compound	space group	system	theory	result
Li5Mg2Cd2ZnTe5Br5	Pmn21	-	r2SCAN	density ρ 3.94 g cm⁻³; decomposition energy (negative if stable) 28 meV/atom; cohesive energy of the solid 2.87 eV per atom
cubic BeCo16Fe8Sn7	Fm-3m, no. 225	-	r2SCAN	incompressibility 185 GPa
Y4Sb3O	P4/nmm	(110) surface	r2SCAN	r2SCAN molecular adsorption energy of H2 -0.16 eV
cubic GeO4W	P2_13, no. 198	-	r2SCAN	density ρ 5.48 g cm⁻³; decomposition energy (negative if stable) 120 meV/atom; cohesive energy of the solid 5.76 eV per atom